ordered CdGe0.5Si0.5P2 (I-4, no. 82), missing P atom (v_P); DD-RSH-CAM (remark: further charges may be stable); E(-1/-2) - E_VBM: 1.98 eV; E_CBM - E(-1/-2): 0.11 eV
Sr4RuO6 (R-3c, no. 167), (01-12) surface, top layer O, then Sr, from the bulk band edges; HSE06; ionization potential (IP): 4.86 eV
bixbyite In2O3 (Ia-3), C on O's site next to Ti on In's site; HSE06; total magnetic moment in charge state +2: 1 μ_B; total magnetic moment in charge state +1: 0 μ_B
beta-K2CO3, hole trapped by its own lattice distortion; r2SCAN; trapping energy: 0.92 eV; level position above the VBM: 2.02 eV; energy cost of the lattice distortion: 1.10 eV; hopping energy barrier E_hop: 0.27 eV
monoclinic Dy2O3 (C2/m), Mg on Dy's site, site 4i at 0.47 0 0.19; r²SCAN with HSE06 band edges (remark: 4f levels left out); E(0/-1) - E_VBM: 0.96 eV; E_CBM - E(0/-1): 4.60 eV
GeSb2Te4 (Pbam), (110) surface, ending in Sb over 2 Te; r²SCAN+rVV10; mean in-plane tensile surface stress: 0.1 N/m
cubic Y2O3, substitutional Ca on the Y site (Ca_Y); PBE0; E(0/-1) - E_VBM: 0.98 eV
CsCdP3O9 (Pnma, no. 62), missing Cs atom (v_Cs); r²SCAN with HSE06 band edges (remark: further charges may be stable); E(0/-1) - E_VBM: 1.73 eV; E_CBM - E(0/-1): 4.69 eV